F1 H1 Sr1 (F-43m), under biaxial strain of -0.75% in the (001) plane / GGA-PBEsol / total (electronic + ionic) dielectric constant 7.9
Cs2IBr (Fm-3m), +0.8% biaxial strain in the (001) plane / GGA-PBEsol / total (electronic + ionic) dielectric constant 9.1
wurtzite BP (P63mc), under biaxial strain of +2% in the (0001) plane / GGA-PBE / total (electronic + ionic) dielectric constant 9.2 [lab value: unstrained BP (phase not stated): static permittivity = 11 (zero frequency)]
anhydrite (CaSO4) (Cmcm), under biaxial strain of -2.4% in the (001) plane / GGA-PBEsol / total (electronic + ionic) dielectric constant 6.6 [lab value: unstrained CaSO4 (anhydrite, Cmcm): static permittivity = 6.5 (at 1 MHz)]
Al1 Ga1 In2 P4 (Cm), under biaxial strain of -1% in the (001) plane / r²SCAN / total (electronic + ionic) dielectric constant 11.5
Mg3Y2As4 (P-43m), -0.75% biaxial strain in the (001) plane / GGA-PBE / total (electronic + ionic) dielectric constant 12.0
periclase (MgO) / r²SCAN / total (electronic + ionic) dielectric constant 9.7 [lab value: static permittivity = 9.8 (periclase)]
O3-NaRhO2 (R-3m), under biaxial strain of -0.75% in the (0001) plane / GGA-PBEsol / total (electronic + ionic) dielectric constant 10.1
Mg2CdZnS4 (I-42m), +2.4% biaxial strain in the (001) plane / GGA-PBE / total (electronic + ionic) dielectric constant 8.4
S3 Sb1 Tl3 (R3m), under uniaxial strain of +1.5% in the [11-20] direction / GGA-PBEsol (remark: doubtful) / total (electronic + ionic) dielectric constant 25.1
ordered AlP0.4As0.6 (I-4m2), under uniaxial strain of +2% in the [100] direction / GGA-PBEsol / total (electronic + ionic) dielectric constant 11.2
Cl1 Cu3 S3 Te1 (R3m), under biaxial strain of +1% in the (0001) plane / GGA-PBEsol (remark: doubtful) / total (electronic + ionic) dielectric constant 13.6